Computed values

formula, symmetry, case, theory, remark, VBM depth below vacuum [eV], experimental value
Ag2TlAsS4 (010) surface, I222, 10.2 Å thick film, HISS, -, 6.23, -
MnAs2F12, -, "neutral F-site vacancy (site 2 of 6) in a sheet, 45-atom host supercell", HISS, doubtful, 9.16, -
NaSrBi, -, "(10-10) film, about 7 Å thick (on the ordered crystal's own axes)", r²SCAN, -, 3.13, -
SrH2PbO2Br2 (010) surface, Cm, 4.0 Å thick film, TM, -, 5.75, -
Pb4SnSe4Te (010) surface, Cm, 4.3 Å thick film, DFT-LDA, -, 4.75, -
Ti2NAs (11-20) surface, R3m, 4.7 Å thick film, r2SCAN+D3(BJ), -, 4.17, -
Ge2Si, P2/m, "(100) surface, 10.3 Å film, hydrogen-capped", HSE, -, 4.99, -
SrPtO3 (11-20) surface, R-3, 11.1 Å thick film, r²SCAN, -, 4.72, -
silicon monophosphide, R3m, "nanosheet, 2-layer", r2SCAN+D3(BJ), -, 5.63, -
silicon ditelluride, -, nanosheet, TM, -, 5.25, -
Mg2Cd2S3Te (11-20) surface, R3m, 10.5 Å thick film, HSE12, -, 6.19, -
silver tetrathioarsenate (100) surface, I-42m, 11.3 Å thick film, DFT-LDA, -, 5.93, -
Sb2SeS2, -, nanosheet, GGA-PBEsol, -, 5.18, -
ZnSe, P42/mnm, "(101) surface, 10.4 Å film", TM, -, 5.79, ZnSe (phase not stated): ionisation energy = 6.82 eV (photothreshold)
Bi5Sb7, Cm, "(010) surface, 13.2 Å film", GGA-PBEsol, "doubtful: the cells may differ in a second way, such as a distortion that only some of them made, so their differences needn't come from the stated change", 4.35, -
InGa3N3As (010) surface, Cm, 3.5 Å thick film, HISS, -, 6.31, -
magnesium pyrovanadate (110) surface, C2/m, 10.1 Å thick film, r²SCAN, -, 7.83, -
PbSn2Te3 (100) surface, Immm, 11.2 Å thick film, r²SCAN, -, 4.34, -
PdTl2Br2Cl4, I4/mmm, "(100) surface, 13.9 Å film", vdW-DF-C09, -, 6.89, -
Al5P2Sb3 (11-20) surface, R3m, 8.3 Å thick film, rMS-RPBEl, -, 5.13, -
gadolinium sesquioxide, -, "film with its surfaces parallel to the (11-20) planes, thickness ~7 Å, Sc replacing the outermost Gd atoms", GGA-PBEsol, -, 4.98, -
LaYAsSb (11-20) surface, R3m, 6.5 Å thick film, HSE12s, -, 3.78, -
LiC2HO2, P-1, "(010) surface, 14.1 Å film", GGA-PBEsol, -, 6.31, -
Rb2NiCl5, I4mm, "(100) surface, 10.5 Å film", HISS, -, 8.09, -
In4Se3S, -, sheet, GGA-PBEsol, doubtful, 6.13, -
RhAsTe (010) surface, P21/c, 12.3 Å thick film, v2-sregTM, -, 4.89, -
Cd2OSe, Cmc21, "(110) surface, 7.2 Å film", GGA-PBEsol, "doubtful: the cells may differ in a second way, such as a distortion that only some of them made, so their differences needn't come from the stated change", 5.84, -
LiAuH2 (11-20) surface, R-3m, 14.1 Å thick film, GGA-PBEsol, -, 4.56, -
K2SnBr4 (100) surface, C2/m, 18.6 Å thick film, GGA-PBEsol, -, 4.96, -
Pb5STe4 (010) surface, C2/m, 4.5 Å thick film, r²SCAN, -, 4.73, -
AuCuGa2O4, P-6m2, "(11-20) surface, 7.5 Å film", mBEEF, -, 4.72, -
BiAlO3 (100) surface, Pnma, 5.4 Å thick film, r²SCAN, -, 5.38, -